Computed values

tetragonal CaZn11 in I4_1/amd, tetragonal, neutral missing Zn atom (site 3 of 3), 24-atom supercell by r2SCAN -> density of states within about 0.4 eV of the Fermi level 0.228 states/eV per atom
hexagonal ordered ScSe0.5S0.5 in P6_3/mmc, hexagonal by HSE03 -> density of states within about 0.4 eV of the Fermi level 0.322 states/eV per atom
rhombohedral Ni3Cu3Al2 in R3m, rhombohedral by r2SCAN -> density of states within about 0.4 eV of the Fermi level 0.518 states/eV per atom
Ti3Ta3V2C4 in P3m1 by PBEsol -> density of states within about 0.4 eV of the Fermi level 0.709 states/eV per atom, spin polarisation near the Fermi level 11.45 %, largest spin moment on one atom 1.298 μB
HfZr4BN4 in Cm by SCAN+rVV10 -> density of states within about 0.4 eV of the Fermi level 0.260 states/eV per atom
Chevrel-phase YMo6S8, neutral missing S atom (next to 4 Mo), 30-atom supercell by HSE06 -> density of states within about 0.4 eV of the Fermi level 0.238 states/eV per atom
tetragonal Y2IrIn in P4/mmm, tetragonal, neutral Y-on-Ir antisite defect, 32-atom supercell by optB88-vdW -> density of states within about 0.4 eV of the Fermi level 0.666 states/eV per atom
orthorhombic Hf2TiMoN2 in Amm2, orthorhombic by HISS -> density of states within about 0.4 eV of the Fermi level 0.309 states/eV per atom